| compound | space group | system | theory | density of states within about 0.4 eV of the Fermi level [states/eV per atom] |
|---|---|---|---|---|
| rhombohedral Cu14Au20Pt | R3 | - | DFT (LDA) | 0.288 |
| Ti3AgCu4 | Pmm2 | Au substituting for Ag, 1 in 4 | r2SCAN+rVV10 | 0.744 |